Simulation summary

- In2GaAlAs4 (indium gallium aluminum arsenide) (Cm): DFT (r2SCAN) mean distance from the As site to its 4 nearest neighbours 2.553 Å
- ZnHg4Se4Te (I-4m2): hybrid DFT (HSE06) calculated band gap 0.00 eV